DFT results

Crystal; Space group; Case; Theory; Remark; Result
Y5S7; C2/m; neutral S self-interstitial, supercell size: 36 atoms; LDA; -; DOS within ~0.4 eV of EF 0.094 states/eV per atom
WGe2; I4/mmm; Pb substituting for W, 11.1% Pb; r²SCAN+SOC; -; DOS within ~0.4 eV of EF 0.271 states/eV per atom
Zr2V3Ir; R-3m; -; BEEF-vdW; -; DOS within ~0.4 eV of EF 0.942 states/eV per atom
La8Sb4AsS3; C2/m; -; r²SCAN; -; "DOS within ~0.4 eV of EF 0.380 states/eV per atom; GH 37.18 GPa; VRH-averaged elastic modulus E 93.50 GPa; ΔH_mix relative to La8As5S3 (R-3m) and La8Sb5S3 (R-3m) 18.34 meV per atom; Poisson's ratio (Voigt–Reuss–Hill average) 0.258; longitudinal wave speed cL in a polycrystal 4.384 km/s"
Ta6S11Br; P31m; middle impurity pair; r²SCAN+D3(BJ)-ATM; -; DOS within ~0.4 eV of EF 0.515 states/eV per atom
ScRh2NiB; P4/mmm; neutral B vacancy defect, supercell size: 30 atoms; GGA-PBEsol; -; DOS within ~0.4 eV of EF 0.610 states/eV per atom
AgSn2InTe4; P2/m; -; r²SCAN; -; DOS within ~0.4 eV of EF 0.353 states/eV per atom
rock-salt titanium(IV) carbide; Fm-3m; Cr at the Ti position, 6.25% Cr-doped; LDA; -; DOS within ~0.4 eV of EF 0.289 states/eV per atom
AgCu3Al12; Fmmm; Fe substituting for Cu (next to 4 Ag and 8 Al), 1 in 6; HSE03; -; DOS within ~0.4 eV of EF 0.282 states/eV per atom
PtGe2; Pnnm; (110) surface, 4.2 Å film; GGA-PBEsol; -; DOS within ~0.4 eV of EF 0.716 states/eV per atom
BaPtAl6; P4/mmm; neutral H interstitial, supercell size: 32 atoms; r²SCAN; -; DOS within ~0.4 eV of EF 0.278 states/eV per atom
UWC2; Pnma; Re at the W position, 25% Re-doped; LAK; -; DOS within ~0.4 eV of EF 1.012 states/eV per atom
La2RuNi3Si4; P-4m2; Cu substituting for Ni (4-fold site), 16.7% Cu; r²SCAN+rVV10; -; DOS within ~0.4 eV of EF 0.493 states/eV per atom
Ni2B; I4/mcm; Al substituting for B, 12.5% Al; v2-sregTM; -; DOS within ~0.4 eV of EF 0.675 states/eV per atom
TiTaW4; Cmmm; -; rev-vdW-DF2; -; DOS within ~0.4 eV of EF 0.708 states/eV per atom
PdNi2AuIn6; Pm; -; GGA-PBEsol; -; DOS within ~0.4 eV of EF 0.275 states/eV per atom
Sr2CuSi; R3m; -; r²SCAN; -; DOS within ~0.4 eV of EF 0.596 states/eV per atom
YMn2Si2; I4/mmm; Ga substituting for Si, 25% Ga; MS1; -; "DOS within ~0.4 eV of EF 0.529 states/eV per atom; spin polarization near EF -31.41 %; total spin magnetic moment of the cell 8.713 Bohr magnetons; highest spin moment of any atom 2.347 Bohr magnetons"
Pd2Si; P4/nmm; Ge substituting for Si, 1 in 8; LAK; -; DOS within ~0.4 eV of EF 0.165 states/eV per atom
Sc3P; Pnma; Hf at the Sc position (3-fold site), 1 out of 24; GGA-PBEsol; -; DOS within ~0.4 eV of EF 1.071 states/eV per atom
YCu7O12; Im-3; neutral O interstitial, 40-atom cell; HSE12; doubtful: the cells may be in different spin or electronic states, so their differences needn't come from the stated change; DOS within ~0.4 eV of EF 0.124 states/eV per atom
Sr5Cu3; Fmmm; neutral Sr vacancy (4-fold site), 32-atom cell; HSE; -; DOS within ~0.4 eV of EF 0.581 states/eV per atom
Fe6CoPt; I4/mmm; Au substituting for Pt, 1 in 4; GGA-PBEsol; -; "DOS within ~0.4 eV of EF 0.780 states/eV per atom; spin polarization near EF -36.34 %; total spin magnetic moment of the cell 71.95 Bohr magnetons; highest spin moment of any atom 2.749 Bohr magnetons"
TiPdIn; P6_3/mmc; -; BEEF-vdW; -; DOS within ~0.4 eV of EF 0.803 states/eV per atom